Calculated properties

Re(0001)/NdSF(001) was studied in r2SCAN+rVV10, where its shortest distance across equals 2.41 Å and its interface dipole equals 0.356 eV. Within r2SCAN+rVV10, Ta2B(101)/Au(111), fit 2 is found to have a work of separation of 3.52 J/m², a shortest distance across of 2.25 Å and a contact potential of -1.61 eV. Within r2SCAN+rVV10 with HSE06 band edges, a Ni2Si(101) contact on CuInSe2(110) (remark: this method failed a lab check: a barrier's change between two metals on one substrate) is found to have an electron barrier of -0.230 eV and a hole barrier of 0.971 eV. Within r2SCAN+rVV10, Pm-3m ScPd3(100) on I4/mmm Na3PaF8(001) is found to have a shortest distance across of 2.02 Å and an interface dipole of 3.14 eV. Within HSE06 + spin-orbit coupling, GaP/GaAs0.625P0.375 on GaP(001) is found to have an electron barrier from the first layer into the second of -0.0156 eV, a hole barrier from the first layer into the second of -0.484 eV, a computed first layer's gap of 2.22 eV and a computed second layer's gap of 1.72 eV. GaPO4(0001) grown on MgPdF6(0001) was studied in r2SCAN+rVV10 with HSE06 band edges, where its valence offset (film less substrate) equals 2.40 eV and its conduction offset (film less substrate) equals 4.88 eV. TiN(100)/Dy2O2Te(101) was studied in r2SCAN+rVV10 (remark: this method failed a lab check: work of separation), where its work of separation equals 0.860 J/m². Gd3GaO6(110) grown on tetragonal HfO2(001) was studied in r2SCAN+rVV10 with HSE06 band edges (remark: 4f levels left out), where its valence offset (film less substrate) equals 1.10 eV and its conduction offset (film less substrate) equals 0.123 eV. Within r2SCAN+rVV10, F-43m CdSe(110) on F-43m AlP(110) is found to have a work of separation of 0.693 J/m², a shortest distance across of 2.28 Å and an interface dipole of 0.00337 eV. P63/mmc Ti(0001) on Fm-3m MgO(100), fit 2 was studied in r2SCAN+rVV10 (remark: this method failed a lab check: work of separation), where its work of separation equals 1.35 J/m². TiN(100)/RbYS2(10-14) was studied in r2SCAN+rVV10, where its shortest distance across equals 2.49 Å and its interface dipole equals 0.388 eV. Sr deposited on Si(111) was studied in r²SCAN, where its interface energy equals -0.752 J/m². c-BN(110)/SiC(110) [F-43m] was studied in r2SCAN+rVV10, where its work of separation equals 1.74 J/m², its shortest distance across equals 1.62 Å and its interface dipole equals 0.130 eV. Within r2SCAN+rVV10, Im-3m Li(110) on Pm-3m FeCo(110), fit 2 is found to have a work of separation of 2.16 J/m², a shortest distance across of 2.48 Å and a contact potential of -1.74 eV. Within r2SCAN+rVV10, Sb2Te3(0001)/MgSiN2(010) is found to have a work of separation of 0.391 J/m², a shortest distance across of 2.98 Å and an interface dipole of -0.202 eV. Fe(110)/CuAlTe2(110) was studied in r2SCAN+rVV10, where its shortest distance across equals 2.39 Å and its interface dipole equals 0.689 eV.